Simulation summary

Within r²SCAN+D3(BJ)-ATM, neutral antisite silver on the palladium sublattice (Ag_Pd) in LaPdAg2In4 in R-3m (vs. pure elements, 32 atoms/cell) is found to have a formation energy E_f of 1.09 eV. Within WC, neutral antisite antimony on the sulfur sublattice (Sb_S) (next to 2 Sb and 1 Y) in K2YSbS4 in P2/m (vs. pure elements, 32 atoms/cell) (remark: doubtful: it includes the strain energy of another functional's geometry) is found to have a formation energy E_f of 3.13 eV. Within PET-MAD-S 1.6 (machine-learned potential), the neutral calcium vacancy (V_Ca) in BaCaN4 in C2 (vs. pure elements, 24 atoms/cell) is found to have a formation energy E_f of 2.84 eV. Within AM05, the neutral lutetium vacancy (V_Lu) in Rb2LiLuCl6 in Fm-3m (vs. pure elements, 40 atoms/cell) (remark: doubtful: it includes the strain energy of another functional's geometry) is found to have a formation energy E_f of 11.16 eV. Within PET-OMat-S (machine-learned potential), a neutral Cu-on-Sn antisite (site 2 of 2) in Au4CuSn3 in P-6m2 (32-atom cell, from the pure elements) is found to have a formation energy E_f of 0.77 eV. Within DFT-PBEsol, the neutral indium vacancy (V_In) (site 3 of 3) in In5Sn3 in P4/mmm (tin-rich, 32 atoms/cell) is found to have a formation energy E_f of 0.42 eV. Within DFT-r2SCAN, the neutral titanium vacancy (V_Ti) in TiRh2Al in I4/mmm (vs. pure elements, 32 atoms/cell) is found to have a formation energy E_f of 3.00 eV. Within r²SCAN+rVV10, neutral antisite selenium on the tellurium sublattice (Se_Te) (next to 2 Mo and 1 W) in a sheet of WMo2Se3Te3 (vs. pure elements, 27 atoms/cell) (remark: doubtful: it includes the strain energy of another functional's geometry) is found to have a formation energy E_f of -0.81 eV. Within DFT-HSE06, a neutral nitrogen interstitial (N_i) in Ti3Si2 in P4/mbm (titanium-rich, 30 atoms/cell) (remark: doubtful: it includes the strain energy of another functional's geometry) is found to have a formation energy E_f of -2.36 eV. Neutral antisite niobium on the molybdenum sublattice (Nb_Mo) in Nb4MoCN4 in P3m1 (vs. pure elements, 40 atoms/cell) was studied in DFT-r2SCAN, where its formation energy E_f equals -0.95 eV. The neutral arsenic vacancy (V_As) in Ga4NP2As in Pmm2 (vs. pure elements, 32 atoms/cell) was studied in DFT-HSE06 (remark: doubtful: it includes the strain energy of another functional's geometry), where its formation energy E_f equals 2.54 eV. A neutral Ti vacancy (site 1 of 2) in Ti4SnBiN2 in P-6m2 (32-atom cell, from the pure elements) was studied in DFT (LDA) (remark: doubtful: it includes the strain energy of another functional's geometry), where its formation energy E_f equals 2.41 eV. Neutral antisite tin on the gold sublattice (Sn_Au) (site 3 of 4) in Au9Ag2Sn in P4/mmm (vs. pure elements, 24 atoms/cell) was studied in DFT-HSE06 (remark: doubtful: it includes the strain energy of another functional's geometry), where its formation energy E_f equals -0.21 eV. Within DFT-HSE06, a neutral C interstitial in YRhNiB2C in I-4m2 (30-atom cell, from the pure elements) (remark: doubtful: it includes the strain energy of another functional's geometry) is found to have a formation energy E_f of 2.43 eV. Within DFT-PBEsol, a neutral Al-on-Hf antisite (site 4 of 5) in Hf12ZrAl3 in P4/mmm (32-atom cell, from the pure elements) is found to have a formation energy E_f of -0.60 eV. Within DFT-r2SCAN, the neutral aluminum vacancy (V_Al) (site 2 of 2) in In2AlN3 in P3m1 (vs. pure elements, 36 atoms/cell) is found to have a formation energy E_f of 7.86 eV.